{"formula": "SiH3(NEt2) adsorbed on bare Si(100), with buckled dimers (p(2×2))", "case": "molecularly adsorbed at 0.85 per nm²", "xc": "ωB97M-V//r2SCAN+rVV10", "remark": "the same calculation in r2SCAN+rVV10 missed its lab check; at best metastable, as a reacted form is lower in r2SCAN+rVV10", "E_slab+ads − E_slab − E_ads,free [eV]": -1.87}